Simulation summary

PBEsol predicts that RbNaIn2Br4 (P2/m) has an average electronic part of the relative permittivity of 3.994 and a static refractive index n(0) averaged over directions of 1.999.

PBEsol gives monoclinic Tl<sub>2</sub>AgKO<sub>2</sub> (Cm, monoclinic) (remark: doubtful) an average electronic part of the relative permittivity of 7.996 and a static refractive index n(0) averaged over directions of 2.828.

EV93 predicts that trigonal BiCdInBr<sub>6</sub> (P312, trigonal) has an average electronic part of the relative permittivity of 4.075 and a static refractive index n(0) averaged over directions of 2.019.

r2SCAN+D3(BJ)-ATM gives Sr3Sc2O5Te (P4/mmm) an average electronic part of the relative permittivity of 4.663, a static refractive index n(0) averaged over directions of 2.159 and a birefringence Δn (n<sub>e</sub> − n<sub>o</sub>) of -0.015.

PBEsol predicts that Rb4HgP2 (R-3m) (remark: doubtful) has an average electronic part of the relative permittivity of 5.057, a mean κ<sub>lat</sub> (T = 300 K) of 0.858 W/mK, a lattice contribution to the thermal conductivity normal to the c axis at 300 K of 0.874 W/mK, a c-axis lattice thermal conductivity at 300 K of 0.826 W/mK, a lattice thermal conductivity (κ<sub>xx</sub> + κ<sub>yy</sub> + κ<sub>zz</sub>)/3 at 300 K with one isotope per element of 0.860 W/mK and a static refractive index n(0) averaged over directions of 2.249.

r2SCAN+D3(BJ)-ATM predicts that rhombohedral ordered Cd<sub>0.25</sub>Zn<sub>0.75</sub>S (R3m, rhombohedral) has an average electronic part of the relative permittivity of 5.454, a static refractive index n(0) averaged over directions of 2.336 and a birefringence Δn (n<sub>e</sub> − n<sub>o</sub>) of 0.041.

PBEsol gives trigonal SrPb<sub>2</sub>S<sub>3</sub> (P-3m1, trigonal) (remark: doubtful) an average electronic part of the relative permittivity of 9.396 and a static refractive index n(0) averaged over directions of 3.065.

PBEsol gives Cd2As3P (C2) (remark: doubtful) an average electronic part of the relative permittivity of 14.63, a mean κ<sub>lat</sub> (T = 300 K) of 3.273 W/mK, a lattice thermal conductivity (κ<sub>xx</sub> + κ<sub>yy</sub> + κ<sub>zz</sub>)/3 at 300 K with one isotope per element of 3.296 W/mK and a static refractive index n(0) averaged over directions of 3.825.

EV93 gives orthorhombic TaGa<sub>2</sub>AsO<sub>8</sub> (Cmmm, orthorhombic) ((010) plane strained biaxially by -1.2%) an average electronic part of the relative permittivity of 4.561 and a static refractive index n(0) averaged over directions of 2.135.

PBEsol predicts that monoclinic TaMg<sub>2</sub>N<sub>3</sub> (C2/m, monoclinic) has an average electronic part of the relative permittivity of 8.258 and a static refractive index n(0) averaged over directions of 2.874.

PBEsol gives monoclinic AuKCsSb (P2<sub>1</sub>/m, monoclinic) (P = 2 GPa) (remark: doubtful) an average electronic part of the relative permittivity of 8.357 and a static refractive index n(0) averaged over directions of 2.891.

r2SCAN gives monoclinic Tl<sub>2</sub>Li<sub>3</sub>Br<sub>5</sub> (C2/m, monoclinic) an average electronic part of the relative permittivity of 3.686 and a static refractive index n(0) averaged over directions of 1.920.